Computed values

According to r²SCAN+rVV10, the band of the Ge-Si stretch of SiH3 bonded to Ge (mixed with the motion of the slab's own bonds; one mode per cell) at the reacting site after the step SiH4(g) → SiH3* + H* (at the two atoms of one dimer (bare Si and bare Ge)) on Si(001)-2×1 with all other surface sites capped by H (2.4 nm² surface cell) (remark: the product may have lower forms) has an average length of the stretching bonds of 2.373 Å, an axial component of the bond's Cartesian interatomic force constant of 8.6 eV/Å² and a contrib. of named motion to band of 73 %.

According to r²SCAN+rVV10, the band of the Mo-Cl stretch of Cl bonded to Mo (mixed with the skeletal bend at Mo bonded to three Cl and two O; one mode per cell) at the reacting site after the step O-H* + O-MoCl4* → (O)2MoCl3* + HCl (earlier: MoCl5 binds at O-H and loses Cl as HCl) on amorphous SiO2 with 4.1 OH per nm² (1.5 nm² cell) (remark: one small patch, and a learned potential made the glass; the product may have lower forms) has an average length of the stretching bonds of 2.260 Å and an axial component of the bond's Cartesian interatomic force constant of 14.5 eV/Å².